With r²SCAN+U, we obtain for trigonal La$_{2}$WO$_{6}$ (P321, no. 150) a ρ of 6.95 g/cm3 and a signed distance to the hull of all other phases (positive above) of 17 meV atom⁻¹.
With r2SCAN, we obtain for hexagonal Pt (platinum) (P6$_{3}$/mmc, no. 194) a ρ of 21.12 g/cm3, a signed distance to the hull of all other phases (positive above) of 35 meV atom⁻¹, an E$_{coh}$ per atom of 5.65 eV atom⁻¹ and a D(E$_{F}$) of 1.73 per eV per atom. As measured, Pt (cubic, Fm-3m) has a density of 21450 kg/m³ (293 K). As measured, Pt (fcc, Fm-3m) has a cohesive energy of 564 kJ/mol.
With r²SCAN+rVV10, we obtain for tetragonal BaTa$_{16}$Re$_{6}$As$_{4}$ (P4/mmm, no. 123) a ρ of 14.93 g/cm3, an E$_{coh}$ per atom of 7.74 eV atom⁻¹ and a D(E$_{F}$) of 0.314 per eV per atom.
With r²SCAN+rVV10, we obtain for Ba3Ag2O4Br2 (I4/mmm) a ρ of 6.35 g/cm3, a signed distance to the hull of all other phases (positive above) of -5 meV atom⁻¹, an E$_{coh}$ per atom of 4.45 eV atom⁻¹ and a D(E$_{F}$) of 0.12 per eV per atom.
With r2SCAN, we obtain for hexagonal LiZrTiTaC$_{2}$S$_{2}$ (P6$_{3}$mc, no. 186) a ρ of 6.35 g/cm3, a signed distance to the hull of all other phases (positive above) of 102 meV atom⁻¹, an E$_{coh}$ per atom of 6.35 eV atom⁻¹ and a D(E$_{F}$) of 0.06 per eV per atom.
With r2SCAN, we obtain for hexagonal Zr$_{2}$Ga (P6$_{3}$/mmc, no. 194) a ρ of 6.99 g/cm3, a signed distance to the hull of all other phases (positive above) of 40 meV atom⁻¹, an E$_{coh}$ per atom of 5.23 eV atom⁻¹ and a D(E$_{F}$) of 0.94 per eV per atom.
With r2SCAN, we obtain for triclinic Lu$_{7}$MgAl$_{7}$SiO$_{24}$ (P1, no. 1) a ρ of 7.89 g/cm3, a signed distance to the hull of all other phases (positive above) of 46 meV atom⁻¹ and an E$_{coh}$ per atom of 6.76 eV atom⁻¹.
Calculations on Cs2La3Y3Ge5Se7 (P1) with r2SCAN yield a ρ of 4.95 g/cm3, a signed distance to the hull of all other phases (positive above) of 151 meV atom⁻¹, an E$_{coh}$ per atom of 4.60 eV atom⁻¹ and a D(E$_{F}$) of 0.15 per eV per atom.
With r²SCAN+rVV10, we obtain for ZnBe3Te4 (P3m1) a ρ of 5.25 g/cm3, a signed distance to the hull of all other phases (positive above) of 29 meV atom⁻¹ and an E$_{coh}$ per atom of 3.37 eV atom⁻¹.
Calculations on AcTe2 (P21/c) with r²SCAN+rVV10 yield a ρ of 7.69 g/cm3, a signed distance to the hull of all other phases (positive above) of -47 meV atom⁻¹ and an E$_{coh}$ per atom of 4.63 eV atom⁻¹.
With r²SCAN+rVV10, we obtain for Hf12Hg3Pb2B6Bi5 (P-6m2) a ρ of 12.67 g/cm3, a signed distance to the hull of all other phases (positive above) of 35 meV atom⁻¹, an E$_{coh}$ per atom of 5.45 eV atom⁻¹ and a D(E$_{F}$) of 0.41 per eV per atom.
With r²SCAN+rVV10, we obtain for hexagonal tantalum diboride a ρ of 12.36 g/cm3, a signed distance to the hull of all other phases (positive above) of 58 meV atom⁻¹, an E$_{coh}$ per atom of 7.68 eV atom⁻¹ and a D(E$_{F}$) of 0.31 per eV per atom. In the lab, it shows a density of 12.58 g/cm³ and a cohesive energy of 7.37 eV per atom (hexagonal, atomization energy from thermochemical data at 298 K).
Calculations on monoclinic Ag$_{7}$Nb$_{8}$O$_{24}$ (Pm, no. 6) with r2SCAN yield a ρ of 6.47 g/cm3, a signed distance to the hull of all other phases (positive above) of 23 meV atom⁻¹, an E$_{coh}$ per atom of 5.70 eV atom⁻¹ and a D(E$_{F}$) of 0.11 per eV per atom.
With r2SCAN, we obtain for CsNi2B2 (C2/m) a ρ of 4.91 g/cm3, a signed distance to the hull of all other phases (positive above) of 17 meV atom⁻¹, an E$_{coh}$ per atom of 4.65 eV atom⁻¹ and a D(E$_{F}$) of 0.29 per eV per atom.
Calculations on monoclinic Hf$_{2}$Zr$_{2}$Si$_{7}$P (C2/m, no. 12) with r2SCAN yield a ρ of 6.38 g/cm3, a signed distance to the hull of all other phases (positive above) of 81 meV atom⁻¹, an E$_{coh}$ per atom of 5.64 eV atom⁻¹ and a D(E$_{F}$) of 0.27 per eV per atom.
Calculations on W2CoSn (P4/nmm) with r2SCAN yield a ρ of 12.97 g/cm3, a signed distance to the hull of all other phases (positive above) of 192 meV atom⁻¹, an E$_{coh}$ per atom of 5.79 eV atom⁻¹ and a D(E$_{F}$) of 0.42 per eV per atom.
With r2SCAN, we obtain for monoclinic Sn$_{4}$B$_{2}$O$_{11}$ (P2, no. 3) a ρ of 5.73 g/cm3, a signed distance to the hull of all other phases (positive above) of 68 meV atom⁻¹ and an E$_{coh}$ per atom of 5.33 eV atom⁻¹.
Calculations on triclinic MgCdGe$_{2}$AsP$_{3}$ (P1, no. 1) with r²SCAN+rVV10 yield a ρ of 4.12 g/cm3, a signed distance to the hull of all other phases (positive above) of 9 meV atom⁻¹ and an E$_{coh}$ per atom of 3.39 eV atom⁻¹.
With r²SCAN+rVV10, we obtain for HfNb3Se2 (Cm) a ρ of 8.57 g/cm3, a signed distance to the hull of all other phases (positive above) of 30 meV atom⁻¹, an E$_{coh}$ per atom of 6.15 eV atom⁻¹ and a D(E$_{F}$) of 0.35 per eV per atom.
With r2SCAN, we obtain for K2TiO3 (Cmce) a ρ of 2.70 g/cm3, a signed distance to the hull of all other phases (positive above) of 18 meV atom⁻¹ and an E$_{coh}$ per atom of 5.12 eV atom⁻¹. When K2TiO3 (Cmcm) is measured, the density is 3.1 g/cm³.
Calculations on Co2IrP3I5F9 (C2) with r2SCAN yield a ρ of 3.76 g/cm3, a signed distance to the hull of all other phases (positive above) of 16 meV atom⁻¹ and an E$_{coh}$ per atom of 3.72 eV atom⁻¹.
With r2SCAN, we obtain for Pa3Co20B6 (Fm-3m) a ρ of 10.39 g/cm3, a signed distance to the hull of all other phases (positive above) of 72 meV atom⁻¹, an E$_{coh}$ per atom of 5.40 eV atom⁻¹ and a D(E$_{F}$) of 1.00 per eV per atom.
Calculations on trigonal BiSI (bismuth thioiodide) (P$\bar{3}$m1, no. 164) with rev-vdW-DF2 yield a ρ of 6.25 g/cm3 and a signed distance to the hull of all other phases (positive above) of 28 meV atom⁻¹. In experiments on BiSI (paraelectric phase I, Pnma), the density is 6.6 g/cm³.
Calculations on monoclinic BaSr$_{2}$Ca$_{2}$Si$_{2}$N$_{6}$ (C2/c, no. 15) with r2SCAN yield a ρ of 4.22 g/cm3, a signed distance to the hull of all other phases (positive above) of 15 meV atom⁻¹ and an E$_{coh}$ per atom of 4.93 eV atom⁻¹.
Calculations on Fe2TiO5 (Cmc21) with r²SCAN+U yield a ρ of 4.35 g/cm3 and a signed distance to the hull of all other phases (positive above) of 19 meV atom⁻¹. As measured, Fe2TiO5 (pseudobrookite, Cmcm) has a density of 4.406 g/cm³ (X-ray).
With r2SCAN, we obtain for monoclinic Zn$_{3}$BeAlAsS$_{4}$ (P2$_{1}$, no. 4) a ρ of 3.79 g/cm3, a signed distance to the hull of all other phases (positive above) of 31 meV atom⁻¹ and an E$_{coh}$ per atom of 3.58 eV atom⁻¹.
With r2SCAN, we obtain for orthorhombic Ni$_{6}$SnSb (Pmmn, no. 59) a ρ of 9.81 g/cm3, a signed distance to the hull of all other phases (positive above) of 22 meV atom⁻¹, an E$_{coh}$ per atom of 4.32 eV atom⁻¹ and a D(E$_{F}$) of 0.57 per eV per atom.
Calculations on rhombohedral Zr$_{2}$Cd$_{3}$ (R$\bar{3}$m, no. 166) with PBEsol yield a ρ of 8.28 g/cm3, a signed distance to the hull of all other phases (positive above) of 109 meV atom⁻¹ and a D(E$_{F}$) of 0.56 per eV per atom.
With r2SCAN, we obtain for orthorhombic LaY$_{2}$S$_{4}$ (Cmcm, no. 63) a ρ of 4.39 g/cm3, a signed distance to the hull of all other phases (positive above) of 9 meV atom⁻¹, an E$_{coh}$ per atom of 5.87 eV atom⁻¹ and a D(E$_{F}$) of 0.24 per eV per atom.
With r2SCAN, we obtain for trigonal Ti$_{2}$Ge$_{2}$Nb$_{2}$N$_{3}$ (P$\bar{3}$m1, no. 164) a ρ of 7.07 g/cm3, an E$_{coh}$ per atom of 6.04 eV atom⁻¹ and a D(E$_{F}$) of 0.479 per eV per atom.
Calculations on tetragonal Hg$_{3}$ZnTe$_{4}$ (I$\bar{4}$2m, no. 121) with r²SCAN+rVV10 yield a ρ of 7.41 g/cm3, a signed distance to the hull of all other phases (positive above) of 4 meV atom⁻¹, an E$_{coh}$ per atom of 1.97 eV atom⁻¹ and a D(E$_{F}$) of 0.00 per eV per atom.
With r2SCAN, we obtain for trigonal Zn$_{8}$Te$_{2}$Se$_{5}$S (P3m1, no. 156) a ρ of 5.26 g/cm3, a signed distance to the hull of all other phases (positive above) of 36 meV atom⁻¹ and an E$_{coh}$ per atom of 2.75 eV atom⁻¹.